Calculated properties

r2SCAN predicts that K6PbO5 [I4mm] has a nearest neighbours (Pb–O) of 2.12 Å and a nearest neighbours (K–O) of 2.53 Å.

r2SCAN predicts that Sr2Ti6O11N2 [Cm] has a nearest neighbours (Ti–O) of 1.76 Å, a nearest neighbours (Ti–N) of 1.80 Å and a nearest neighbours (Sr–O) of 2.54 Å.

r2SCAN gives Pd6AgAu5 [P2/m] a nearest neighbours (Pd–Au) of 2.82 Å, a nearest neighbours (Ag–Au) of 2.83 Å and a nearest neighbours (Au–Au) of 2.83 Å.

r2SCAN gives Ca4RhBi [C2/c] a nearest neighbours (Ca–Rh) of 2.89 Å and a nearest neighbours (Ca–Bi) of 3.31 Å.

r2SCAN+rVV10 predicts that Rb2KPdO2 [Pnnm] has a nearest neighbours (Pd–O) of 1.95 Å, a nearest neighbours (Rb–O) of 2.72 Å and a nearest neighbours (K–O) of 2.81 Å.

r2SCAN+U gives Ba3Mn2ScO9 [P-3m1] a nearest neighbours (Mn–O) of 1.87 Å, a nearest neighbours (Sc–O) of 2.11 Å and a nearest neighbours (Ba–O) of 2.80 Å.

r2SCAN predicts that ZrCuP2 [P4/nmm] has a nearest neighbours (Cu–P) of 2.41 Å, a nearest neighbours (P–P) of 2.54 Å and a nearest neighbours (Zr–P) of 2.71 Å.

r2SCAN gives Pd5Zn2Al [I4/mmm] a nearest neighbours (Pd–Zn) of 2.60 Å, a nearest neighbours (Pd–Al) of 2.72 Å and a nearest neighbours (Pd–Pd) of 2.72 Å.

r2SCAN gives Ti4IrAg [P4/mmm] a nearest neighbours (Ti–Ir) of 2.68 Å, a nearest neighbours (Ti–Ti) of 2.79 Å and a nearest neighbours (Ti–Ag) of 2.90 Å.

r2SCAN predicts that Ca3LaTl4 [R-3m] has a nearest neighbours (Ca–Tl) of 3.32 Å and a nearest neighbours (La–Tl) of 3.38 Å.

r2SCAN+rVV10 predicts that Pb2SnS4 [Cmmm] has a nearest neighbours (Sn–S) of 2.57 Å and a nearest neighbours (Pb–S) of 2.93 Å.

r2SCAN gives Ca2Rh12Si7 [P-6] a nearest neighbours (Rh–Si) of 2.30 Å and a nearest neighbours (Ca–Si) of 3.05 Å.

r2SCAN predicts that Mg4Ir7P6 [Im-3m] has a nearest neighbours (Ir–P) of 2.43 Å and a nearest neighbours (Mg–Ir) of 2.79 Å.

r2SCAN predicts that SrLaPt2 [P4/mmm] has a nearest neighbours (La–Pt) of 3.07 Å and a nearest neighbours (Sr–Pt) of 3.30 Å.

r2SCAN predicts that NaH3F4 [R-3c] has a nearest neighbours (H–F) of 1.00 Å and a nearest neighbours (Na–F) of 2.32 Å.

r2SCAN gives LaPt4Zn [P-6m2] a nearest neighbours (Pt–Zn) of 2.65 Å, a nearest neighbours (Pt–Pt) of 2.67 Å and a nearest neighbours (La–Pt) of 3.15 Å.